{"formula": "amorphous indium-zinc oxide (1:3 In:Zn)", "case": "H atom (of a hydroxyl; nearest O at 1.012 and 1.62 Å; its O has Zn at 1.98 Å (which has 3 O), In at 2.18 Å (5 O), Zn at 2.21 Å (5 O)) at an O vacancy holding two H (charge +2; as one H on metal and a hydroxyl; the missing O was bonded to 1 In and 3 Zn; nearest metals Zn at 1.9 Å, Zn at 1.9 Å, In at 2.4 Å, Zn at 2.5 Å and Zn at 3.0 Å)", "xc": "LAK on r²SCAN geometries", "remark": "such values missed their lab check, which had only other elements; a learned potential made the glass", "quadrupole coupling C_Q of ²H [MHz]": 0.168, "field-gradient asymmetry η": 0.05}
{"formula": "amorphous InGaZnO4 generated with a cooling rate of 270 K/ps", "case": "H atom (of a hydroxyl; nearest O at 0.977 and 2.14 Å; its O has In at 2.10 Å (which has 6 O), In at 2.13 Å (5 O)) at an O vacancy holding two H (charge +2; as one H on metal and a hydroxyl; the missing O was bonded to 3 Zn; nearest metals Zn at 1.8 Å, Zn at 2.2 Å, Zn at 2.5 Å, Zn at 3.2 Å and In at 3.7 Å)", "xc": "LAK on r²SCAN geometries", "remark": "such values missed their lab check, which had only other elements; a learned potential made the glass", "quadrupole coupling C_Q of ²H [MHz]": 0.262, "field-gradient asymmetry η": 0.07}
{"formula": "amorphous indium-gallium oxide (3:1 In:Ga)", "case": "H atom (neighbours Ga at 1.60 Å (which has 3 O), In at 2.05 Å (5 O); nearest O at 2.74 and 2.77 Å) at an O vacancy holding two H (charge +2; as one H on metal and a hydroxyl; the missing O was bonded to 2 In and 2 Ga; nearest metals Ga at 2.0 Å, In at 2.2 Å, Ga at 2.2 Å, In at 2.7 Å and Ga at 3.4 Å)", "xc": "LAK on r²SCAN geometries", "remark": "such values missed their lab check, which had only other elements; a learned potential made the glass", "quadrupole coupling C_Q of ²H [MHz]": 0.086, "field-gradient asymmetry η": 0.17}
{"formula": "amorphous gallium-zinc oxide (1:2 Ga:Zn)", "case": "H atom (neighbours Ga at 1.69 Å (which has 3 O), Ga at 1.76 Å (3 O); nearest O at 2.67 and 2.78 Å) at an O vacancy holding two H (charge +2; as one H on metal and a hydroxyl; the missing O was bonded to 2 Ga and 1 Zn; nearest metals Ga at 1.8 Å, Ga at 1.9 Å, Zn at 2.3 Å, Zn at 2.7 Å and Zn at 3.6 Å)", "xc": "HSE06 on r²SCAN geometries", "remark": "such values missed their lab check, which had only other elements; a learned potential made the glass", "quadrupole coupling C_Q of ²H [MHz]": 0.071, "field-gradient asymmetry η": 0.37}
{"formula": "amorphous In-Ga-Zn oxide (In:Ga:Zn = 1:1:4)", "case": "H atom (neighbours Ga at 1.68 Å (which has 3 O), Zn at 1.73 Å (3 O); nearest O at 2.79 and 2.85 Å) at an O vacancy holding one H (charge +1; as H on metal; the missing O was bonded to 1 Ga and 2 Zn; nearest metals Ga at 1.7 Å, Zn at 1.9 Å, Zn at 2.9 Å, Ga at 3.4 Å and Zn at 3.4 Å)", "xc": "r2SCAN", "remark": "such values missed their lab check, which had only other elements; a learned potential made the glass", "quadrupole coupling C_Q of ²H [MHz]": 0.063, "field-gradient asymmetry η": 0.36}
{"formula": "amorphous gallium-zinc oxide (5:1 Ga:Zn)", "case": "H atom (neighbours Ga at 1.54 Å (which has 3 O), Ga at 1.81 Å (5 O); nearest O at 2.41 and 2.50 Å) at interstitial H (charge -1; as H on metal; nearest metals Ga at 1.5 Å, Ga at 1.8 Å, Ga at 3.0 Å, Ga at 3.1 Å and Ga at 3.2 Å)", "xc": "LAK on r²SCAN geometries", "remark": "such values missed their lab check, which had only other elements; a learned potential made the glass; usually not the lowest form at this charge", "quadrupole coupling C_Q of ²H [MHz]": 0.119, "field-gradient asymmetry η": 0.08}
{"formula": "amorphous In-Ga-Zn oxide (In:Ga:Zn = 2:2:1)", "case": "H atom (neighbours In at 1.81 Å (which has 4 O), Ga at 1.91 Å (4 O); nearest O at 2.42 and 2.56 Å) at interstitial H (charge -1; as H on metal; nearest metals In at 1.8 Å, Ga at 1.9 Å, Zn at 3.3 Å, In at 3.4 Å and In at 3.4 Å)", "xc": "LAK on r²SCAN geometries", "remark": "such values missed their lab check, which had only other elements; a learned potential made the glass; usually not the lowest form at this charge; includes a lasting rearrangement of the glass", "quadrupole coupling C_Q of ²H [MHz]": 0.064, "field-gradient asymmetry η": 0.26}
{"formula": "amorphous In-Ga-Zn oxide (In:Ga:Zn = 1:3:2)", "case": "H atom (of a hydroxyl; nearest O at 0.993 and 1.66 Å; its O has Ga at 1.91 Å (which has 4 O), Ga at 1.95 Å (4 O)) at interstitial H (charge +1; as a hydroxyl; nearest metals Ga at 2.4 Å, Ga at 2.5 Å, Ga at 2.5 Å, Ga at 2.7 Å and In at 3.2 Å)", "xc": "LAK on r²SCAN geometries", "remark": "such values missed their lab check, which had only other elements; a learned potential made the glass", "quadrupole coupling C_Q of ²H [MHz]": 0.205, "field-gradient asymmetry η": 0.11}
{"formula": "amorphous In2O3", "case": "H atom (of a hydroxyl; nearest O at 0.982 and 1.92 Å; its O has In at 2.09 Å (which has 5 O), In at 2.40 Å (4 O), In at 2.49 Å (6 O)) at interstitial H (charge -1; as a hydroxyl; nearest metals In at 2.7 Å, In at 2.8 Å, In at 2.9 Å, In at 3.0 Å and In at 3.1 Å)", "xc": "r2SCAN", "remark": "such values missed their lab check, which had only other elements; a learned potential made the glass; it may ionize in a larger cell; metals trap two of the electrons, and in HSE06 such forms are almost never as stable as charge +1", "quadrupole coupling C_Q of ²H [MHz]": 0.247, "field-gradient asymmetry η": 0.02}
{"formula": "amorphous mixed oxide of indium, gallium and zinc in the atomic proportions 5:1:6", "case": "H atom (of a hydroxyl; nearest O at 0.981 and 1.93 Å; its O has In at 2.23 Å (which has 6 O), Zn at 2.29 Å (4 O), In at 2.34 Å (6 O)) at interstitial H (charge -1; as a hydroxyl; nearest metals In at 2.6 Å, In at 2.7 Å, In at 2.7 Å, Zn at 2.8 Å and Ga at 2.9 Å)", "xc": "HSE06 on r²SCAN geometries", "remark": "such values missed their lab check, which had only other elements; a learned potential made the glass; metals trap two of the electrons, and in HSE06 such forms are almost never as stable as charge +1; includes a lasting rearrangement of the glass", "quadrupole coupling C_Q of ²H [MHz]": 0.250, "field-gradient asymmetry η": 0.05}
{"formula": "amorphous mixed oxide of indium, gallium and zinc in the atomic proportions 1:3:6", "case": "H atom (neighbours Ga at 1.57 Å (which has 3 O), In at 2.44 Å (5 O); nearest O at 2.53 and 2.70 Å) at interstitial H (charge -1; as H on metal; nearest metals Ga at 1.6 Å, In at 2.4 Å, Zn at 2.9 Å, Ga at 2.9 Å and Ga at 3.0 Å)", "xc": "LAK on r²SCAN geometries", "remark": "such values missed their lab check, which had only other elements; a learned potential made the glass; usually not the lowest form at this charge", "quadrupole coupling C_Q of ²H [MHz]": 0.080, "field-gradient asymmetry η": 0.05}
{"formula": "amorphous mixed oxide of indium, gallium and zinc in the atomic proportions 10:1:1", "case": "H atom (of a hydroxyl; nearest O at 0.985 and 1.95 Å; its O has Zn at 2.08 Å (which has 4 O), In at 2.18 Å (5 O), In at 2.35 Å (6 O)) at interstitial H (charge +1; as a hydroxyl; nearest metals In at 2.5 Å, In at 2.7 Å, Zn at 2.7 Å, In at 2.9 Å and In at 3.1 Å)", "xc": "HSE06 on r²SCAN geometries", "remark": "such values missed their lab check, which had only other elements; a learned potential made the glass", "quadrupole coupling C_Q of ²H [MHz]": 0.241, "field-gradient asymmetry η": 0.04}
{"formula": "amorphous mixed oxide of indium, gallium and zinc in the atomic proportions 2:1:1", "case": "H atom (of a hydroxyl; nearest O at 0.986 and 1.69 Å; its O has In at 2.24 Å (which has 5 O), In at 2.29 Å (6 O), In at 2.31 Å (5 O)) at an O vacancy holding two H (charge +2; as one H on metal and a hydroxyl; the missing O was bonded to 1 In, 1 Ga and 1 Zn; nearest metals Ga at 1.8 Å, Zn at 2.1 Å, In at 2.1 Å, Ga at 3.0 Å and Zn at 3.6 Å)", "xc": "HSE06 on r²SCAN geometries", "remark": "such values missed their lab check, which had only other elements; a learned potential made the glass; includes a lasting rearrangement of the glass", "quadrupole coupling C_Q of ²H [MHz]": 0.224, "field-gradient asymmetry η": 0.06}
{"formula": "amorphous In-Ga oxide (In:Ga = 2:1)", "case": "H atom (neighbours In at 1.94 Å (which has 5 O), In at 1.94 Å (5 O); nearest O at 2.52 and 2.60 Å) at an O vacancy holding one H (charge +1; as H on metal; the missing O was bonded to 3 In and 1 Ga; nearest metals In at 2.1 Å, Ga at 2.1 Å, In at 2.4 Å, In at 2.6 Å and In at 3.3 Å)", "xc": "LAK on r²SCAN geometries", "remark": "such values missed their lab check, which had only other elements; a learned potential made the glass", "quadrupole coupling C_Q of ²H [MHz]": 0.038, "field-gradient asymmetry η": 0.89}
{"formula": "amorphous mixed oxide of indium, gallium and zinc in the atomic proportions 2:1:2", "case": "H atom (neighbours Ga at 1.53 Å (which has 3 O); nearest O at 2.70 and 2.75 Å; H at 2.08 Å) at an O vacancy holding two H (charge 0; as two H on metals; the missing O was bonded to 3 In and 1 Ga; nearest metals Ga at 1.9 Å, In at 2.3 Å, In at 2.6 Å, In at 2.6 Å and Ga at 3.3 Å)", "xc": "HSE06 on r²SCAN geometries", "remark": "such values missed their lab check, which had only other elements; a learned potential made the glass", "quadrupole coupling C_Q of ²H [MHz]": 0.087, "field-gradient asymmetry η": 0.03}
{"formula": "amorphous mixed oxide of indium, gallium and zinc in the atomic proportions 2:1:3", "case": "H atom (neighbours Zn at 1.77 Å (which has 4 O), In at 1.95 Å (5 O), In at 2.29 Å (5 O); nearest O at 2.77 and 2.81 Å) at an O vacancy holding one H (charge +1; as H on metal; the missing O was bonded to 2 In and 1 Zn; nearest metals Zn at 1.8 Å, In at 2.0 Å, In at 2.3 Å, In at 3.3 Å and Zn at 3.5 Å)", "xc": "LAK on r²SCAN geometries", "remark": "such values missed their lab check, which had only other elements; a learned potential made the glass", "quadrupole coupling C_Q of ²H [MHz]": -0.037, "field-gradient asymmetry η": 0.74}